Formula, Case, Functional, Remark, Stable charge with the Fermi level at the VBM of amorphous InGaZnO4 [e], Stable charge with the Fermi level at the CBM of amorphous InGaZnO4 [e]
"V_O complex with 2 N replacing 2 neighboring O, near the a-SiO2/a-InGaZnO4 interface", "in the amorphous InGaZnO4, 3.3 Å away from interface 1", TASK, one site in one model; shallow levels aren't counted; includes a wider rearrangement of the stack; a more oxidized form may be more stable, 6, 0.00